{"compound": "Cd2ZnS2Se", "space_group": "Imm2", "method": "PBE", "remark": "doubtful", "static permittivity": 11}
{"compound": "intermetallic FePtPdNi", "space_group": "Pmmm", "method": "LAK", "calculated band gap [eV]": 0.0}
{"compound": "MnGeN2", "space_group": "P3m1", "method": "LAK", "remark": "not the ground state", "net moment [μB per atom]": 1.1}
{"compound": "CdBe3Te4 (cadmium beryllium telluride)", "space_group": "P-43m", "method": "SevenNet-l3i5 (machine-learned potential)", "shear modulus (Hill average) [GPa]": 21.79, "Young's modulus (Hill average) [GPa]": 56.14, "elastic constant C11 [GPa]": 63.70, "elastic constant C12 [GPa]": 34.32, "elastic constant C44 [GPa]": 28.39, "Poisson's ratio (Hill average)": 0.288}
{"compound": "ordered CdS0.5Se0.5", "space_group": "P-4m2", "system": "[100], [001] shear strain component = +2.4%", "method": "PBEsol", "remark": "without LO-TO splitting", "top optical phonon [cm⁻¹]": 252}
{"compound": "NaBaTiBiO6", "space_group": "F-43m", "system": "at the lattice parameters of NaBaZrBiO6", "method": "HSE03", "calculated band gap [eV]": 1.3}
{"compound": "ordered Sn0.25Si0.75C", "space_group": "P-43m", "system": "-3.6% axial strain in the [111] direction", "method": "MACE-MPA-0 (machine-learned potential)", "energy relative to the unstrained cell [meV/atom]": 17.12, "uniaxial stress, positive in tension [GPa]": -13.27}
{"compound": "CuSbTe2", "space_group": "P-4m2", "method": "PBE+D3(BJ)", "energy of formation [eV per atom]": 0.2}